Calculated properties

Rb2WTeO6 (Pnma) (temperature: 300) was studied in Boltzmann equation in PET-MAD, on a structure that the potential relaxed and DFT didn't, where its average phonon broadening relative to mode frequency at 300 K from the BTE with a machine-learning force field equals 15.05 %. Within Boltzmann equation in PET-MAD, on a structure that the potential relaxed and DFT didn't, Cs2Cd5Sb4 (Cmcm) (temperature: 300) is found to have an average phonon broadening relative to mode frequency at 300 K from the BTE with a machine-learning force field of 6.10 %, a κ_C/(κ_P + κ_C) at 300 K (phonon BTE, ML potential) of 27.24 %, a four-phonon scattering fraction for heat-carrying phonons at 300 K (BTE, MLIP) of 18.6 % and a thermal-conductivity-weighted median phonon mean free path at 300 K from the BTE with a machine-learning interatomic potential of 18.5 nm. ordered CsBa0.25Sr0.75AsO3 (P1) (temperature: 300) was studied in Boltzmann equation in PET-MAD, on a structure that the potential relaxed and DFT didn't, where its average phonon broadening relative to mode frequency at 300 K from the BTE with a machine-learning force field equals 8.00 %. Within Boltzmann equation in PET-MAD, on a structure that the potential relaxed and DFT didn't, Cs2MgSnTe4 (C2/c) (temperature: 300) is found to have an average phonon broadening relative to mode frequency at 300 K from the BTE with a machine-learning force field of 8.57 %. Zn3As2 (I41/acd) (temperature: 300) was studied in Boltzmann equation in PET-MAD, on a structure that the potential relaxed and DFT didn't, where its average phonon broadening relative to mode frequency at 300 K from the BTE with a machine-learning force field equals 19.01 %. Within Boltzmann equation in PET-MAD, on a structure that the potential relaxed and DFT didn't, RbLiCrO4 (P31c) (temperature: 300) is found to have an average phonon broadening relative to mode frequency at 300 K from the BTE with a machine-learning force field of 17.09 %. Within Boltzmann equation in PET-MAD, on a structure that the potential relaxed and DFT didn't, TlAlGe2O6 (I41/a) (temperature: 300) is found to have an average phonon broadening relative to mode frequency at 300 K from the BTE with a machine-learning force field of 8.61 %. Within Boltzmann equation in PET-OMat, on a structure that the potential relaxed and DFT didn't, Cs3MnO3 (P21/c) (temperature: 300) is found to have an average phonon broadening relative to mode frequency at 300 K from the BTE with a machine-learning force field of 9.05 %.